Within r2SCAN+rVV10, Al6 Co1 Fe2 Ru3 (space group Amm2) is found to have an electronic density of states near the Fermi level (within about 0.4 eV) of 0.408 states/eV per atom, a near-EF spin polarization of -45.21 % and a maximum local spin moment of 2.346 Bohr magnetons.